Computed values

r2SCAN run on Ba2RhAuGa [P4/nmm] finished: 5p orbital population per Ba atom (occupied states) = 6.0, mean energy of the filled barium 5p states measured from the Fermi level = -14.14 eV, 4d orbital population per Rh atom (occupied states) = 8.5, mean energy of the filled rhodium 4d states measured from the Fermi level = -2.38 eV, 5d orbital population per Au atom (occupied states) = 9.8, mean energy of the filled gold 5d states measured from the Fermi level = -4.95 eV
r2SCAN+rVV10 run on C20H11Br2NO2 [P-1] finished: 2p orbital population per C atom (occupied states) = 2.7, carbon 2p band centre (filled states only, valence band top at zero) = -5.13 eV, 1s orbital population per H atom (occupied states) = 0.7, hydrogen 1s band centre (filled states only, valence band top at zero) = -5.96 eV, 2p orbital population per O atom (occupied states) = 4.3, oxygen 2p band centre (filled states only, valence band top at zero) = -4.88 eV
r2SCAN run on Ni-Ir-Ga compound Ni2IrGa3 [P4/mmm] finished: 4p orbital population per Ga atom (occupied states) = 2.3, mean energy of the filled gallium 4p states measured from the Fermi level = -5.01 eV
r2SCAN+U run on UMoO4 [Cmmm] finished: 2p orbital population per O atom (occupied states) = 4.7, oxygen 2p band centre (filled states only, valence band top at zero) = -4.06 eV
r2SCAN+U run on CrAmTeO6 [P-31c] finished: 5s orbital population per Te atom (occupied states) = 0.7, tellurium 5s band centre (filled states only, valence band top at zero) = -10.90 eV, 5p orbital population per Te atom (occupied states) = 1.2, tellurium 5p band centre (filled states only, valence band top at zero) = -7.11 eV, 2p orbital population per O atom (occupied states) = 4.9, oxygen 2p band centre (filled states only, valence band top at zero) = -4.24 eV
r2SCAN+U run on copper cobalt gallium oxide Cu2CoGaO4 [P-3m1] finished: 3d orbital population per Cu atom (occupied states) = 9.6, copper 3d band centre (filled states only, valence band top at zero) = -1.69 eV, 3d orbital population per Co atom (occupied states) = 7.2, cobalt 3d band centre (filled states only, valence band top at zero) = -2.96 eV, 4s orbital population per Ga atom (occupied states) = 0.5, gallium 4s band centre (filled states only, valence band top at zero) = -7.69 eV
r2SCAN run on alpha-GaF3 finished: 4s orbital population per Ga atom (occupied states) = 0.4, gallium 4s band centre (filled states only, valence band top at zero) = -5.15 eV, 4p orbital population per Ga atom (occupied states) = 0.6, gallium 4p band centre (filled states only, valence band top at zero) = -2.92 eV, 2p orbital population per F atom (occupied states) = 5.6, fluorine 2p band centre (filled states only, valence band top at zero) = -1.36 eV
r2SCAN run on Au3AlBi2 [Pm] finished: 6p orbital population per Bi atom (occupied states) = 3.2, mean energy of the filled bismuth 6p states measured from the Fermi level = -3.27 eV
r2SCAN run on titanium molybdenum germanide Ti2MoGe [P4/mmm] finished: 3d orbital population per Ti atom (occupied states) = 2.9, mean energy of the filled titanium 3d states measured from the Fermi level = -1.87 eV, 4d orbital population per Mo atom (occupied states) = 5.4, mean energy of the filled molybdenum 4d states measured from the Fermi level = -2.01 eV, 4s orbital population per Ge atom (occupied states) = 1.4, mean energy of the filled germanium 4s states measured from the Fermi level = -9.43 eV
r2SCAN run on La-Ru-Rh-Ir compound La8RuRhIr2 [P2/m] finished: 4d orbital population per Rh atom (occupied states) = 8.3, mean energy of the filled rhodium 4d states measured from the Fermi level = -2.79 eV, 5d orbital population per Ir atom (occupied states) = 8.0, mean energy of the filled iridium 5d states measured from the Fermi level = -2.97 eV
r2SCAN+rVV10 run on C19H8AuCl10Tl [P-1] finished: 2p orbital population per C atom (occupied states) = 3.0, 1s orbital population per H atom (occupied states) = 0.7, hydrogen 1s band centre (filled states only, valence band top at zero) = -5.39 eV, 3p orbital population per Cl atom (occupied states) = 5.0, chlorine 3p band centre (filled states only, valence band top at zero) = -3.68 eV
r2SCAN run on Sc-In-Al compound Sc2InAl2 [P4/mbm] finished: 3d orbital population per Sc atom (occupied states) = 2.0, mean energy of the filled scandium 3d states measured from the Fermi level = -1.55 eV, 5s orbital population per In atom (occupied states) = 1.1, mean energy of the filled indium 5s states measured from the Fermi level = -5.98 eV, 5p orbital population per In atom (occupied states) = 2.2, mean energy of the filled indium 5p states measured from the Fermi level = -2.94 eV
r2SCAN+rVV10 run on GaSbO3 [R-3] finished: 4s orbital population per Ga atom (occupied states) = 0.5, gallium 4s band centre (filled states only, valence band top at zero) = -6.26 eV, 4p orbital population per Ga atom (occupied states) = 0.7, gallium 4p band centre (filled states only, valence band top at zero) = -4.16 eV, 5s orbital population per Sb atom (occupied states) = 1.5, antimony 5s band centre (filled states only, valence band top at zero) = -6.29 eV
r2SCAN run on Y-Rh-Ir-Zn compound Y3Rh2IrZn3 [P-62m] finished: 4d orbital population per Y atom (occupied states) = 2.2, mean energy of the filled yttrium 4d states measured from the Fermi level = -2.59 eV, 4d orbital population per Rh atom (occupied states) = 8.6, mean energy of the filled rhodium 4d states measured from the Fermi level = -2.39 eV, 5d orbital population per Ir atom (occupied states) = 8.5, mean energy of the filled iridium 5d states measured from the Fermi level = -2.46 eV
r2SCAN run on YCoGe3 [I4mm] finished: 4p orbital population per Ge atom (occupied states) = 2.7, mean energy of the filled germanium 4p states measured from the Fermi level = -3.87 eV
r2SCAN run on CuVO3 [Im-3] finished: 3d orbital population per Cu atom (occupied states) = 9.4, mean energy of the filled copper 3d states measured from the Fermi level = -1.88 eV, 3d orbital population per V atom (occupied states) = 3.0, mean energy of the filled vanadium 3d states measured from the Fermi level = -4.28 eV, 2p orbital population per O atom (occupied states) = 4.9, mean energy of the filled oxygen 2p states measured from the Fermi level = -4.70 eV
r2SCAN run on Sr-Pt-Ga compound Sr3PtGa3 [C2/m] finished: 5d orbital population per Pt atom (occupied states) = 9.2, mean energy of the filled platinum 5d states measured from the Fermi level = -3.33 eV, 4s orbital population per Ga atom (occupied states) = 1.5, mean energy of the filled gallium 4s states measured from the Fermi level = -5.99 eV, 4p orbital population per Ga atom (occupied states) = 2.7, mean energy of the filled gallium 4p states measured from the Fermi level = -1.83 eV
r2SCAN+rVV10 run on CsAlS3 [Cc] finished: 5p orbital population per Cs atom (occupied states) = 6.0, cesium 5p band centre (filled states only, valence band top at zero) = -7.81 eV, 3p orbital population per Al atom (occupied states) = 1.6, 3p orbital population per S atom (occupied states) = 4.7, sulfur 3p band centre (filled states only, valence band top at zero) = -2.50 eV
r2SCAN+rVV10 run on HgAg2GeTe4 [I-4] finished: 4d orbital population per Ag atom (occupied states) = 9.9, silver 4d band centre (filled states only, valence band top at zero) = -4.08 eV, 5d orbital population per Hg atom (occupied states) = 10, mercury 5d band centre (filled states only, valence band top at zero) = -7.15 eV, 4s orbital population per Ge atom (occupied states) = 1.4, germanium 4s band centre (filled states only, valence band top at zero) = -9.68 eV
r2SCAN+rVV10 run on rhodium vanadium sulfide RhV3S8 [C2] finished: 4d orbital population per Rh atom (occupied states) = 7.7, mean energy of the filled rhodium 4d states measured from the Fermi level = -3.58 eV, 3d orbital population per V atom (occupied states) = 3.7, mean energy of the filled vanadium 3d states measured from the Fermi level = -2.79 eV, 3p orbital population per S atom (occupied states) = 4.4, mean energy of the filled sulfur 3p states measured from the Fermi level = -3.31 eV
r2SCAN run on LuAlB4 [Cmmm] finished: 5d orbital population per Lu atom (occupied states) = 2.2, mean energy of the filled lutetium 5d states measured from the Fermi level = -4.72 eV, 4f orbital population per Lu atom (occupied states) = 14, mean energy of the filled lutetium 4f states measured from the Fermi level = -4.96 eV, 3p orbital population per Al atom (occupied states) = 1.5, mean energy of the filled aluminum 3p states measured from the Fermi level = -7.21 eV
r2SCAN run on La-Pd-Sn compound La2Pd4Sn3 [Cmce] finished: 5d orbital population per La atom (occupied states) = 2.1, mean energy of the filled lanthanum 5d states measured from the Fermi level = -2.56 eV, 4f orbital population per La atom (occupied states) = 0.2, mean energy of the filled lanthanum 4f states measured from the Fermi level = -2.13 eV, 4d orbital population per Pd atom (occupied states) = 9.3, mean energy of the filled palladium 4d states measured from the Fermi level = -3.37 eV
r2SCAN+rVV10 run on strontium calcium telluride SrCaTe2 [P4/mmm] finished: 5s orbital population per Te atom (occupied states) = 1.8, tellurium 5s band centre (filled states only, valence band top at zero) = -9.89 eV, 5p orbital population per Te atom (occupied states) = 5.4, tellurium 5p band centre (filled states only, valence band top at zero) = -1.46 eV
r2SCAN run on Ti-Ir-Al compound TiIrAl3 [Pm-3m] finished: 3d orbital population per Ti atom (occupied states) = 3.0, mean energy of the filled titanium 3d states measured from the Fermi level = -1.84 eV, 5d orbital population per Ir atom (occupied states) = 8.2, mean energy of the filled iridium 5d states measured from the Fermi level = -3.69 eV, 3p orbital population per Al atom (occupied states) = 2.2, mean energy of the filled aluminum 3p states measured from the Fermi level = -4.09 eV